DFT results

Within r²SCAN, a P-on-Al substitution (P_Al) in wurtzite AlN (P6_3mc) (charge state -2) (remark: such values missed their lab check) is found to have an initial-state N 1s BE shift vs. pristine bulk (one atom, 5.0 Å from defect center) of -1.26 eV. A freestanding 0.42 nm thick membrane with (110) surface orientation, made of cubic RuAl (Pm-3m) (at 300 K, for charge transport in the [1-10] direction in a slab of 2 atomic planes) was studied in RPBE on rescaled r²SCAN geometries (remark: not checked against measurements), where its ballistic Landauer conductance per width equals 5.74 G₀/nm, its ballistic conductance per unit cross-sectional area equals 1.04 ×10¹⁵ S/m², its ratio of ballistic conductance per cross-sectional area to that of the bulk equals 0.784 and its CRTA conductivity divided by the bulk value at identical τ equals 0.653. GaAs (F-43m) with Si on 3.12% of the Ga sites (6.9×10²⁰ cm⁻³) (periodic array of neutral dopants, at the undoped r2SCAN lattice, no spin-orbit coupling) was studied in TASK on r²SCAN geometries (remark: not checked against measurements), where its computed host bandgap before doping equals 1.550 eV. polar orthorhombic ZrO2 (space group Pca2_1) with 12.5% of the cations replaced by Lu and 12.5% by Nb (zero external stress, one special quasi-random Zr24Lu4Nb4O64 cell, domain-wall-free switching with interchange of the spacer and polar layers) was studied in GGA-PBEsol (remark: the same calculation in r2SCAN+rVV10 missed its lab check; another path to the same state is lower; real films switch at far lower fields), where its forward-switching intrinsic E_c, from the steepest gradient of the energy–polarization path equals 11.7 MV/cm and its backward intrinsic coercive field (maximum-slope estimate from the switching path) equals 13.4 MV/cm. Within PBEsol on r²SCAN+rVV10 geometries, anatase TiO2 with 4 Ta for Ti and 1 Ti vacancy in 12 formula units (lowest arrangement found, stress-free, space group P1, the ideal anatase cell's axes a ≤ b) (remark: not checked against measurements) is found to have a mean Z*_aa(O) of -3.02 e, a mean Born effective charge Z*_bb of O of -3.03 e and a mean cc component of the Born effective charge tensor of O of -2.66 e. the bcc-W(110)/B1-TiN(001)/bcc-W(110) trilayer with 4 atomic layers of TiN (bottom-to-top order, 15:12:15 commensurate interface supercell (surface cells per layer), max. strain 2.2%, layer-to-layer twist of close-packed rows 8°, then 8°) was studied in r²SCAN (remark: this method missed its lab check; an idealized interface), where its work of adhesion W_ad of the interface between TiN and the top W layer equals 2.38 J m-2. the gas-phase silylation SiHCl3 + SiHCl3 → SiHCl2SiCl3 + HCl was studied in transition-state theory with Eckart tunneling on ωB97M-V//ωB97X-D3(BJ) (remark: not checked against measurements), where its log10 k_HPL at 100 °C (k in cm³/molecule/s) equals -53.7, its log10 k_HPL at 200 °C (k in cm³/molecule/s) equals -45.5, its log10 k_HPL at 300 °C (k in cm³/molecule/s) equals -40.0 and its log10 k_HPL at 400 °C (k in cm³/molecule/s) equals -36.2. the ionizing collision of an electron with a free CCl2I2 molecule producing CCl2I + I⁺ + 2e was studied in PBE0-D3(BJ)//ωB97X-D3(BJ), where its thermochemical threshold at 0 K equals 11.87 eV.